Simulation summary

| Formula | Space group | System | Method | Remark | Formation energy E_f [eV] |
|---|---|---|---|---|---|
| monoclinic Ti6CN5 | P2/m, monoclinic | neutral Va_Ti defect (site 3 of 4), 24-atom simulation cell, with respect to the elemental phases | MACE-MPA-0 (machine-learned potential) | - | 4.66 |
| zinc indium sulfide (ZnIn2S4) | - | neutral Va_In defect (4-fold site) in a sheet, 28-atom simulation cell, with respect to the elemental phases | PBE+D3 | doubtful: it includes the strain energy of another functional's geometry | 3.12 |
| Na2Cd3S4 | P-43m | neutral Na vacancy (site 1 of 2), 36-atom cell, from the pure elements | DFT (PBEsol) | - | 2.21 |
| tetragonal Ir-Co-Ga compound IrCo2Ga3 | P4/mmm, tetragonal | neutral Va_Ir defect, 24-atom simulation cell, with respect to the elemental phases | DFT (PBEsol) | - | 0.73 |